Simulation summary

With SevenNet-l3i5 (machine-learned potential), we obtain for F substituting for O (next to 4 Mg and 2 Zn) in Mg5ZnO6 [C2/m] (1 in 12) an energy of substitution of 1.04 eV.